a shorted capacitor of tetragonal (P4mm) BaTiO3 (001) between RuO2-ended SrRuO3(001) electrodes, 13 cation planes thick, ending in BaO, cubic perovskite SrRuO3 strained to fit the film, abrupt single-domain model, at the interface that the polarization points toward
functional: r2SCAN+rVV10
remark: not checked against measurements
number of contacts per unit area between film Ba and electrode Ru atoms: 25.4 per nm²
shortest contact distance between film Ba and electrode Ru atoms: 3.42 Å
average Ba(film)–Ru(electrode) bond length: 3.42 Å
number of contacts per unit area between film Ba and electrode Sr atoms: 6.4 per nm²
shortest contact distance between film Ba and electrode Sr atoms: 3.94 Å
average Ba(film)–Sr(electrode) bond length: 3.94 Å